Calculated properties

crystal & space group & system & method & remark & substitution energy [eV] \\
\hline
Na3Ca3InP4 & P63mc & Li substituting for Na, 1 in 12 & GGA-PBEsol & - & -0.2 \\
intermetallic AgCu$_{4}$Bi & F$\bar{4}$3m & platinum-on-silver substitution (PtAg), site fraction 1/4 & MS-B86bl & doubtful & -0.1 \\
cadmium oxide (CdO) & Fm$\bar{3}$m & tellurium-on-cadmium substitution (TeCd), site fraction 1/16 & GGA-PBEsol & - & 1.8 \\
orthorhombic SrAg$_2$SiTe$_4$ & No. 23 & gallium on the silicon site, site fraction 1/4 & PET-OMAD-S+D3(BJ) (machine-learned potential) & - & -0.5 \\
intermetallic La$_{3}$Co$_{2}$Sn$_{7}$ & P2/m & nickel-on-cobalt substitution (NiCo), site fraction 1/4 & vdW-DF-cx & doubtful: it includes the strain energy of another functional's geometry & -0.4 \\
tetragonal silver indium sulfide & - & titanium-on-silver substitution (TiAg), site fraction 1/8 & r²SCAN & - & -0.5 \\
SiGe & Pnnm & antimony-on-germanium substitution (SbGe), site fraction 1/16 & optPBE-vdW & doubtful: it includes the strain energy of another functional's geometry & 1.2 \\
Mn2CoGe & F-43m & Mg substituting for Co, 1 in 8 & GGA-PBEsol & doubtful & 1.7 \\
chalcopyrite zinc tin arsenide & I$\bar{4}$2d & nickel-on-zinc substitution (NiZn), site fraction 1/8 & r2SCAN+rVV10 & doubtful: it includes the strain energy of another functional's geometry & 1.0 \\
germanium diselenide (GeSe$_{2}$) & I$\bar{4}$2d & scandium-on-germanium substitution (ScGe), site fraction 1/10 & SCAN+rVV10 & doubtful: it includes the strain energy of another functional's geometry & -1.9 \\
UB$_{2}$C & R$\bar{3}$m & phosphorus-on-carbon substitution (PC), site fraction 1/6 & BEEF-vdW & doubtful: it includes the strain energy of another functional's geometry & 1.8 \\
NbTa$_{4}$CN$_{4}$ & P3m1 & antimony-on-niobium substitution (SbNb), site fraction 1/4 & r²SCAN & - & 5.4 \\
Mn3Pd4Zn & I4/mmm & Ga substituting for Zn, 1 in 4 & r2SCAN+rVV10 & doubtful: it includes the strain energy of another functional's geometry & -0.3 \\
copper aluminum ditelluride (CuAlTe$_{2}$) & I$\bar{4}$2d & nickel-on-copper substitution (NiCu), site fraction 1/8 & vdW-DF2 & doubtful: it includes the strain energy of another functional's geometry & 0.6 \\
Ba2WO3F4 & Cc & H substituting for F (site 3 of 4), 1 in 16 & r²SCAN & - & 5.3 \\
barium zinc silicide BaZn$_{6}$Si$_{2}$ & P4/mmm & silver-on-zinc substitution (AgZn) (12-fold site), site fraction 1/24 & r²SCAN & - & -0.4 \\
lithium oxide (Li$_{2}$O) & Fm$\bar{3}$m & silicon-on-oxygen substitution (SiO), site fraction 1/16 & HSE & doubtful: it includes the strain energy of another functional's geometry & 11.0 \\
W$_{2}$NbS$_{3}$Se$_{3}$ & P3m1 & antimony-on-niobium substitution (SbNb), site fraction 1/4 & LDA & doubtful: it includes the strain energy of another functional's geometry & 4.5 \\
SnGeTe2 & Pm & In substituting for Ge (site 2 of 2), 1 in 8 & r2SCAN-L & doubtful: it includes the strain energy of another functional's geometry & -0.5 \\
FeSi2 & P4/mmm & Li substituting for Fe, 1 in 8 & LDA & doubtful: it includes the strain energy of another functional's geometry & 1.7 \\
HfTaVSi6 & P2 & Sc substituting for Ta, 1 in 4 & r²SCAN & - & 0.7 \\
ruthenium nickel silicide RuNi$_{3}$Si$_{4}$ & R3 & bismuth-on-silicon substitution (BiSi) (next to 6 Ni, 1 Ru and 6 Si), site fraction 1/16 & r²SCAN & - & 3.7 \\
ScGeTe$_{3}$ & - & iodine-on-tellurium substitution (ITe) (next to 3 Ge and 3 Sc) in a sheet, site fraction 1/12 & N12 & doubtful: it includes the strain energy of another functional's geometry & -0.5 \\
GeSi$_{2}$ & Fmmm & indium-on-germanium substitution (InGe) (next to 2 Ge and 2 Si), site fraction 1/12 & GGA-PBEsol & doubtful & 0.9 \\
calcium copper oxide CaCuO$_{2}$ & P4/mmm & zinc-on-copper substitution (ZnCu), site fraction 1/8 & r²SCAN & - & -1.0 \\
TaMo3S4Se4 & P1 & P substituting for Se (site 3 of 4), 1 in 8 & BEEF-vdW & doubtful: it includes the strain energy of another functional's geometry & 1.2 \\
CZTS (Cu$_{2}$ZnSnS$_{4}$) & I$\bar{4}$2m & silver-on-copper substitution (AgCu), site fraction 1/10 & HSE & doubtful: it includes the strain energy of another functional's geometry & 0.5 \\
Al$_{3}$In$_{3}$N$_{2}$As$_{4}$ & P3m1 & germanium-on-arsenic substitution (GeAs) (site 3 of 4), site fraction 1/12 & LDA & doubtful: it includes the strain energy of another functional's geometry & 1.8 \\
scheelite-type calcium molybdate & I4$_{1}$/a & silicon-on-oxygen substitution (SiO), site fraction 1/16 & HSE & - & 6.6 \\
lithium gold carbide LiAuC$_{2}$ & P$\bar{6}$m2 & cadmium-on-gold substitution (CdAu), site fraction 1/12 & r2SCAN+D3(BJ) & - & 0.4 \\
Ga$_{2}$In$_{2}$S$_{3}$Te & Pm & magnesium-on-indium substitution (MgIn) (6-fold site), site fraction 1/8 & r2SCAN+rVV10 & - & -0.2 \\
Ga$_{6}$Te$_{5}$Se & - & mercury-on-gallium substitution (HgGa) (site 2 of 6) in a sheet, site fraction 1/18 & HSE & doubtful: it includes the strain energy of another functional's geometry & 1.3 \\